Calculated properties

amorphous In-Ga oxide (In:Ga = 1:5), Ga atom (bonded to 5 O; 2.42 Å from the defect) at interstitial H (charge -1; as H on metal; nearest metals Ga at 1.6 Å, Ga at 2.3 Å, Ga at 2.4 Å, Ga at 2.9 Å and In at 3.2 Å)
functional: r²SCAN
remark: not checked against measurements; a learned potential made the glass; usually not the lowest form at this charge; without the cell's charged background, about 0.2 eV higher per unit of positive charge; with the core hole its sign may differ
initial-state gallium 1s core-electron binding energy minus its mean value in the film without defects: 0.37 eV
Ga 1s binding energy shift in the initial-state approximation, relative to the same atom without the defect: 0.19 eV